cubic diamond (carbon), +2.4% [111] uniaxial strain, lateral dimensions fixed | DFT-r2SCAN | mean distance to the nearest neighbour: 1.546 Å | shortest distance from C to its first shell of neighbours: 1.546 Å | longest distance from C to its first shell of neighbours: 1.579 Å
CuCdCsSe2 (space group No. 67), constrained to the CsMgCuSe2 lattice | DFT-HSE06 | mean distance to the nearest neighbour: 2.641 Å | mean distance from the Cd site to its 4 nearest neighbours: 2.692 Å
IrPt2Al3 (space group Cmmm), on the lattice of IrCu2Al3 | DFT-r2SCAN | mean distance to the nearest neighbour: 2.557 Å | mean distance from the Pt site to its 8 nearest neighbours: 2.575 Å
NbSc2KO6 (space group No. 146), constrained to the KLu2NbO6 lattice | DFT-r2SCAN | mean distance to the nearest neighbour: 2.069 Å | mean distance from the Sc site to its 6 nearest neighbours: 2.215 Å
InV5 (space group No. 65), constrained to the V5Al lattice | DFT-r2SCAN | mean distance to the nearest neighbour: 2.477 Å | mean distance from the In site to its 14 nearest neighbours: 2.820 Å
PtHfSe3Te (space group No. 156), +1.5% biaxial strain parallel to (0001), zero out-of-plane strain | r2SCAN+D3(BJ) | mean distance to the nearest neighbour: 2.642 Å | shortest distance from Pt to its first shell of neighbours: 2.574 Å | longest distance from Pt to its first shell of neighbours: 2.632 Å
YAg2Sr (space group No. 225), constrained to the SrMg2Y lattice | DFT-r2SCAN | mean distance to the nearest neighbour: 3.456 Å | mean distance from the Ag site to its 8 nearest neighbours: 3.456 Å
CsO4Br (space group No. 216), constrained to the CsO4Cl lattice | DFT-HSE06 | mean distance to the nearest neighbour: 1.902 Å | mean distance from the Br site to its 4 nearest neighbours: 1.615 Å
AuHf2C (space group No. 160), constrained to the Nb2AuC lattice | DFT-r2SCAN | mean distance to the nearest neighbour: 2.375 Å | mean distance from the Hf site to its 3 nearest neighbours: 2.220 Å
Zr2As (space group No. 139), +2% [001] uniaxial strain, lateral dimensions fixed | DFT-r2SCAN | mean distance to the nearest neighbour: 2.818 Å | shortest distance from Zr to its first shell of neighbours: 2.788 Å | longest distance from Zr to its first shell of neighbours: 2.903 Å
SnCd6S3Te4 (space group Cm), on the lattice of SnGe6S3Te4 | DFT-PBEsol | mean distance to the nearest neighbour: 2.722 Å
L10 VIr (space group P4/mmm), +3.6% shear strain between [110] and [001] | DFT-r2SCAN | mean distance to the nearest neighbour: 2.609 Å | shortest distance from Ir to its first shell of neighbours: 2.609 Å | longest distance from Ir to its first shell of neighbours: 2.738 Å
In2CuSrGe (space group No. 107), constrained to the SrAuIn2Ge lattice | DFT-r2SCAN | mean distance to the nearest neighbour: 2.765 Å | mean distance from the Cu site to its 5 nearest neighbours: 2.688 Å
LaCaBa10 (space group No. 139), +2% biaxial strain parallel to (100), zero out-of-plane strain | DFT-r2SCAN | mean distance to the nearest neighbour: 4.250 Å | shortest distance from La to its first shell of neighbours: 4.115 Å | longest distance from La to its first shell of neighbours: 4.177 Å
Zr4CN3 (space group No. 166), sheared by +3% between the [0001] and [1-100] axes | DFT-r2SCAN | mean distance to the nearest neighbour: 2.285 Å | shortest distance from C to its first shell of neighbours: 2.293 Å | longest distance from C to its first shell of neighbours: 2.324 Å
Cd6SeTe5 (space group No. 115), constrained to the Hg6SeTe5 lattice | DFT-PBEsol | mean distance to the nearest neighbour: 2.783 Å | mean distance from the Cd site to its 4 nearest neighbours: 2.794 Å
InLuOSe2 (space group No. 129), constrained to the LaInOSe2 lattice | DFT-PBEsol | mean distance to the nearest neighbour: 2.471 Å | mean distance from the Lu site to its 4 nearest neighbours: 2.268 Å
Pd2PtTi (space group No. 123), constrained to the HfPtPd2 lattice | DFT-r2SCAN | mean distance to the nearest neighbour: 2.805 Å | mean distance from the Ti site to its 12 nearest neighbours: 2.819 Å
AlGa2BN4 (space group No. 111), +1.5% biaxial strain parallel to (001), zero out-of-plane strain | DFT-r2SCAN | mean distance to the nearest neighbour: 1.766 Å | shortest distance from B to its first shell of neighbours: 1.664 Å | longest distance from B to its first shell of neighbours: 1.664 Å
Hf2Ge (space group No. 140), sheared by +1.5% between the [001] and [110] axes | DFT-r2SCAN | mean distance to the nearest neighbour: 2.756 Å | shortest distance from Hf to its first shell of neighbours: 2.810 Å | longest distance from Hf to its first shell of neighbours: 3.534 Å
Ti2CO (space group No. 164), constrained to the Ti2CN lattice | DFT-r2SCAN | mean distance to the nearest neighbour: 2.096 Å | mean distance from the O site to its 6 nearest neighbours: 2.158 Å
GaAl2InP2Sb2 (space group No. 6), constrained to the InAl2GaAs2Sb2 lattice | DFT-r2SCAN | mean distance to the nearest neighbour: 2.516 Å | mean distance from the P site to its 4 nearest neighbours: 2.494 Å
TiZrSnC (space group P63mc), on the lattice of ScZrSnC | DFT-r2SCAN | mean distance to the nearest neighbour: 2.469 Å | mean distance from the Ti site to its 3 nearest neighbours: 2.218 Å
10H-carborundum (space group No. 156), +1% [0001] uniaxial strain, lateral dimensions fixed | DFT-r2SCAN | mean distance to the nearest neighbour: 1.888 Å | shortest distance from Si to its first shell of neighbours: 1.887 Å | longest distance from Si to its first shell of neighbours: 1.909 Å